First-principles data

(101)-oriented alpha-cristobalite SiO2 with a silanol number of 4.9 OH/nm2 (all single silanols), reaction Ga-O-H* + TiCl4 → Ga-O-TiCl3* + HCl (next cycle's ligand exchange; following O-H* + GaMe3 → O-GaMe2* + CH4 and then O-GaMe2* + H2O → O-GaMe(OH)* + CH4 and then O-GaMe(OH)* + H2O → O-Ga(OH)2* + CH4; the grafted Ga is bonded to one O and one OH of the surface), 1.63 nm² supercell
functional: transition-state theory on HSE06-D3(BJ)//r2SCAN+rVV10
remark: r2SCAN+rVV10 missed its lab check on barriers; the starting surface has a lower form
log10 of the reaction rate per free site (s⁻¹) from the gas phase at 1 Torr and 400 °C: 4.3
log_10 k(100 °C) for barrier crossing by the adsorbed reactant (k in s⁻¹): 4.9
log_10 k(200 °C) for barrier crossing by the adsorbed reactant (k in s⁻¹): 6.7
log_10 k(300 °C) for barrier crossing by the adsorbed reactant (k in s⁻¹): 7.9
log_10 k(400 °C) for barrier crossing by the adsorbed reactant (k in s⁻¹): 8.8

bixbyite indium oxide, O–Zr defect pair (O(i)–Zr(In)), charge 0, spin 1/2, on the In site with 6 O at a mean 2.19 Å, about C1 symmetry, nucleus: In with 6 O at 2.09 to 2.22 Å, 3.8 Å from the atom with the most spin
functional: HSE06
remark: this charge is never the stable one; the isotropic part lacks core polarization
isotropic part of the ¹¹⁵In hyperfine interaction: -42.7 MHz
axial component of the ¹¹⁵In hyperfine tensor, (A∥ − a_iso)/2: 3.02 MHz

Al7ScN8 (Cm), Bi substituting for Sc (BiSc), chemically ordered alloy
functional: HSE06
remark: spin-orbit coupling matters here, and is left out; the host's gap may be too narrow
(2+/+) defect level above the top of the valence band: 2.30 eV
(2+/+) defect level below the bottom of the conduction band: 3.05 eV
(+/0) defect level above the top of the valence band: 2.88 eV
donor ionization energy (+/0): 2.46 eV

amorphous In-Ga-O with In:Ga = 1:2, Ga atom (bonded to 4 O; to 5 O without the defect; 3.72 Å from the defect) at an O vacancy with one H 3.4 Å away (charge +1; as H on metal; the missing O was bonded to 1 In and 3 Ga; the metals nearest to the vacant site are Ga at 1.8 Å, Ga at 2.0 Å, Ga at 2.2 Å, In at 2.7 Å and Ga at 3.3 Å)
functional: r2SCAN
remark: such values missed their lab check; a learned potential made the glass
⁷¹Ga quadrupole coupling C_Q (eQV_zz/h): 12.3 MHz
asymmetry parameter η of the electric field gradient tensor: 0.77

Ru(0001), with a quarter layer of O in hcp hollows (2×2), Ti atom (in Br3Ti; bonded to 3 Br, and to O and 2 Ru of the surface) of reacted TiBr4 (split into Br3Ti (on O and Ru) and Br (on Ru)), coverage 0.99 per nm²
functional: PBEsol ΔSCF on r2SCAN+rVV10 geometries
remark: not checked against measurements; other products may be lower; less sure for a transition metal in a compound
shift in Ti 2p3/2 core ionisation energy (binding energy plus adsorbate-free surface work function) relative to titanium attached to 4 Br in TiBr4 gas: -3.45 eV

amorphous In-Ga-O with In:Ga = 1:1, In atom (with a share of the trapped electrons; neighbours O at 2.10, 2.18, 2.29, 2.35 and 2.39 Å; nearest metal In at 2.79 Å; 2.73 Å from the defect) at interstitial H (charge -1; as a hydroxyl; nearest metals Ga at 2.3 Å, Ga at 2.6 Å, In at 2.6 Å, Ga at 2.7 Å and In at 2.7 Å)
functional: r2SCAN ΔSCF
remark: not checked against measurements; a learned potential made the glass; metals trap two of the electrons, and in HSE06 such forms are almost never as stable as charge +1; includes a lasting rearrangement of the glass; without the cell's charged background, about 0.2 eV higher per unit of positive charge
In 3d core-level binding energy shift relative to the In average in the defect-free film: -0.30 eV

(2×1)-reconstructed Ge(100) surface with each dimer atom capped by a single H, etch step (*Ge)2(*GeH)Ge(NH2) + HCl(g) → (*Ge)2GeCl(NH2) + *GeH2 (HCl breaking the Ge-Ge dimer bond), 1.28 nm² surface cell
functional: r2SCAN+rVV10
dipole change Δμ per cell along the outward surface normal (TS minus starting surface): -0.49 e Å
q_Hirshfeld(reacting Cl, TS): -0.27 e
q_Hirshfeld(reacting H, TS): -0.04 e
Δμz per cell (surface with adsorbed products − initial surface, z pointing out of the surface): -0.18 e Å

zircon (ZrSiO4), H–Al defect pair (H(i)–Al(Si)), charge 0, C1 symmetry, atom: the defect's H, with 1 O and 1 Zr as neighbours
functional: r2SCAN
largest principal self-force constant with all other atoms frozen: 39.9 eV/Å²
second-largest eigenvalue of the single-atom Hessian (all other atoms frozen): 4.68 eV/Å²
minimum principal value of the onsite force-constant tensor Φii (all other atoms clamped): 2.00 eV/Å²
ΔZPE (H − D, harmonic approximation): 91 meV